Ga3 La1 Zn1 (#119), [100], [001] shear strain component = +5.4%; DFT-LDA; DOS near E_F (about ±0.2 eV) 0.270 states/eV per atom
Ba2SrIrO6 (Fm-3m); r2SCAN+SOC; magnetic moment per atom 0.28 Bohr magnetons per atom
Hf2 Nb1 Se3 Te3 (#156); HSE; DOS near E_F (about ±0.2 eV) 0.323 states/eV per atom
C₁₆H₁₄IN₃S₂ (#1); r2SCAN+D3(BJ) (remark: doubtful); harmonic mean of the directional hole effective masses 8.233 mₑ
TaMnCoAl (F-43m), +1.6% biaxial strain in the (110) plane; GGA-PBEsol; atomic volume 12.9 Å3/atom
Nb1 W2 (#63); BLYP; DOS near E_F (about ±0.2 eV) 0.431 states/eV per atom
Li8In (I4/mmm); GGA-PBEsol (remark: doubtful: the k-mesh, or the interpolation on it, may be too coarse); DOS near E_F (about ±0.2 eV) 0.401 states/eV per atom
Se5 Sn6 (#12), at the lattice parameters of Pb₆Se₅; r²SCAN; DOS near E_F (about ±0.4 eV) 0.362 states/eV per atom
Co2 Ga4 Ni1 Y1 (#166), under uniaxial strain of -1.5% in the [0001] direction; DFT-LDA; DOS near E_F (about ±0.2 eV) 0.581 states/eV per atom
Ba2 Ni2 Sn1 (#15); HSE (remark: doubtful: it includes the strain energy of another functional's geometry); heat of formation -0.19 eV/atom
Hf2 Ir5 Mn1 (#38); PET-OMat-S (machine-learned potential); lowest q = 0 optical phonon frequency ν_opt (minus sign if imaginary) 68.47 1/cm
Pd5 Ru1 (#12); MACE-MPA-0 (machine-learned potential); atomic volume 15.1 Å3/atom